{"compound": "RbInZrBr6", "space_group": "P-31c, #163", "method": "r2SCAN+rVV10", "average volume per atom [Å³/atom]": 37.6}
{"compound": "Ba(NH2)2 (barium amide)", "space_group": "I41/amd, #141", "method": "r2SCAN meta-GGA", "average volume per atom [Å³/atom]": 14.5}
{"compound": "U2Tc3Si5", "space_group": "P4/mnc, #128", "method": "r2SCAN meta-GGA", "average volume per atom [Å³/atom]": 16.5}
{"compound": "CaCuPuSe3", "space_group": "Cmcm, #63", "method": "r2SCAN meta-GGA", "average volume per atom [Å³/atom]": 24.2}